DFT results

Crystal; Space group; Case; Functional; Remark; Result
La2CuGaSe5; Cmc2_1, No. 36; antisite Cu on the Ga sublattice; r2SCAN+rVV10 with HSE06 band edges; further charges may be stable; "no. of unpaired electrons for defect charge -1 1; no. of unpaired electrons for defect charge -2 0.00"
TlAlGeS3; P2_1/m, No. 11; Si substitutional on Al, under the most favorable growth conditions for the defect; r2SCAN with HSE06 band edges; -; "defect formation energy at the valence band maximum (q = +1) 0.81 eV; defect formation energy at the valence band maximum (q = 0) 1.69 eV; defect formation energy at the valence band maximum (q = -1) 2.58 eV"
Cu3PS4; Pmn21; Cl on S's site, site 4b at 0.24 0.67 0.62; r2SCAN with HSE06 band edges; further charges may be stable; "no. of unpaired electrons for defect charge 0 1; no. of unpaired electrons for defect charge -1 0.00"
Ga2SeS; P-3m1; -; r2SCAN+rVV10; -; "calculated monolayer bandgap Eg 2.65 eV; calculated Eg,dir (monolayer) 2.86 eV"
MgZnSe2; Cm, No. 8; neutral Zn vacancy, lattice site 2a (0.75 0 0.25), μ_Zn at the Zn-rich limit; r2SCAN+rVV10; -; net moment change 0.0 μB
LiAsF6; R-3; interstitial As, in the growth that favours it most; r2SCAN with HSE06 band edges; further charges may be stable; defect formation energy at the valence band maximum (q = +1) -2.65 eV
Ba8Al10O5(BO3)12(010); P-1, No. 2; a half layer of Ba2O2 termination above a half layer of Ba2O2 and B; r²SCAN; -; "change in distance of the outermost Ba atoms from the slab midplane on relaxation -0.13 Å; change in distance of the outermost O atoms from the slab midplane on relaxation -1.50 Å"
GeO; Pca21; O vacancy, in the growth that favours it most; r2SCAN+rVV10 with HSE06 band edges; further charges may be stable; "defect formation energy at the valence band maximum (q = +2) 1.32 eV; defect formation energy at the valence band maximum (q = +1) 1.12 eV; defect formation energy at the valence band maximum (q = 0) 1.42 eV; defect formation energy at the valence band maximum (q = -1) 3.24 eV; defect formation energy at the valence band maximum (q = -2) 4.89 eV"
Na2HgO2; I4/mmm, No. 139; Na vacancy, under the most favorable growth conditions for the defect; r2SCAN with HSE06 band edges; further charges may be stable; "defect formation energy at the valence band maximum (q = +1) 2.61 eV; defect formation energy at the valence band maximum (q = 0) 2.33 eV; defect formation energy at the valence band maximum (q = -1) 3.21 eV"
Ca5InAl2(001); I4/mcm, No. 140; a half layer of In termination above 2 Ca; r²SCAN; -; surface formation energy 0.63 J/m²
rhombohedral WS2; -; neutral S vacancy, lattice site 3a (0 0 0.25), μ_S at the S-rich limit; r2SCAN+rVV10; -; E_f 3.21 eV
hexagonal GeSb2Te4; -; Ge vacancy migration, ion charge: 2, path: the easiest; HSE06 on a learned potential's paths; -; activation energy for migration 1.29 eV
tetragonal AgGaS2; -; antisite Ag on the Ga sublattice; HSE; further charges may be stable; "ZPL position for hole capture by a center of charge -2 1.17 eV; relaxation energy E_rel (hole capture, initial charge -2) 0.16 eV; Eem (radiative h⁺ capture, initial charge -2) 1.02 eV; free-to-bound emission linewidth at room temperature (hole capture in charge state -2) 0.21 eV"
Cu6Zn3Sn3Se4S8(010); Cm, No. 8; Cu4S4 (out of Cu6S6) termination above Zn3Sn3Se4S2, from the bulk band edges; r²SCAN; -; ionization potential 5.41 eV
Ga4SnSb2Se; I-42m, No. 121; B substitutional on Sn, under the most favorable growth conditions for the defect; r2SCAN+rVV10 with HSE06 band edges; -; "defect formation energy at the valence band maximum (q = 0) 1.50 eV; defect formation energy at the valence band maximum (q = -1) 1.52 eV"
MgZnS2(110); Pna2_1, No. 33; ZnS termination above ZnS and, on the other side, ZnS termination above MgS; r²SCAN; -; "average surface formation energy 0.55 J/m²; tensile surface stress averaged over both faces and all in-plane directions 0.0 N/m"
Rb2Bi2(SeO3)3F2; Cm; F migration by the interstitial mechanism, charge: -1, path: the easiest; r2SCAN on a learned potential's paths; -; activation energy for migration 0.30 eV
SrLuCuS3; Cmcm, No. 63; Li substitutional on Sr, under the most favorable growth conditions for the defect; r2SCAN with HSE06 band edges; -; "defect formation energy at the valence band maximum (q = 0) 1.18 eV; defect formation energy at the valence band maximum (q = -1) 1.23 eV"
HgZnSe2; I-42d, No. 122; Hg vacancy; HSE; further charges may be stable; "(2+/0) charge transition level above the VBM 0.28 eV; (2+/0) charge transition level below the CBM 0.72 eV; (0/2-) charge transition level above the VBM 0.47 eV; (0/2-) charge transition level below the CBM 0.53 eV"
BaCaGaF7; P2/c; (010) surface, ending in half a plane of F over 2 F, from the bulk band edges; HSE; -; ionization potential 10.20 eV
Ca3SiN3F(001); C2/c, No. 15; CaF termination above N; r²SCAN; The ionisation energy lies outside the usual range, so it may be wrong; "change in distance of the outermost F atoms from the slab midplane on relaxation -0.27 Å; change in distance of the outermost Ca atoms from the slab midplane on relaxation -0.13 Å"
AgIn0.733Sc0.267O2; R-3m, No. 166; randomly substituted solid solution; r²SCAN; -; ΔEf -1.56 eV per atom
K2Na2IrO4(10-2); P2_1/c, No. 14; K termination above Na, from the bulk band edges; HSE; -; ionization potential 2.90 eV
α-quartz SiO2; P3221; interstitial N; r2SCAN with HSE06 band edges; further charges may be stable; "(3+/2+) charge transition level below the CBM 7.14 eV; (2+/+) charge transition level below the CBM 6.97 eV; (+/0) charge transition level above the VBM 2.21 eV; (+/0) charge transition level below the CBM 5.56 eV; (0/-) charge transition level above the VBM 4.73 eV; (0/-) charge transition level below the CBM 3.05 eV"
BaGeF6; R-3m, No. 166; As substitutional on Ge, under the most favorable growth conditions for the defect; r2SCAN with HSE06 band edges; -; defect formation energy at mid-gap -0.09 eV
CaSn(BO3)2; R-3; Ca vacancy; r2SCAN with HSE06 band edges; -; free-to-bound emission linewidth at room temperature (electron capture in charge state -1) 0.85 eV
Cu2HfTe2Se; C2/m, No. 12; antisite Cu on the Hf sublattice; r2SCAN with HSE06 band edges; further charges may be stable; "no. of unpaired electrons for defect charge -1 2; no. of unpaired electrons for defect charge -2 1; no. of unpaired electrons for defect charge -3 0.00"
Sr2TaO3N; Cmcm; Sr and Ta on each other's sites, charge: 0; r²SCAN; -; formation energy of a close antisite pair 5.52 eV
LaMnSbO6(11-20); P312, No. 149; O termination above O and O; r2SCAN+U; -; change in distance of the outermost O atoms from the slab midplane on relaxation -0.06 Å
Sc2PuCl6; C2/m, No. 12; -; HSE; -; calculated monolayer bandgap Eg 0.77 eV
SnTaS2; P63/mmc; (10-11) surface, ending in half a plane of S over Sn and, on the other side, ending in half a plane of S over S and Ta; r²SCAN; -; "average surface formation energy 0.92 J/m²; tensile surface stress averaged over both faces and all in-plane directions 0.2 N/m"
In4AsP3; P-43m, No. 215; neutral P vacancy, P-rich limit; r2SCAN+rVV10; -; E_f 2.90 eV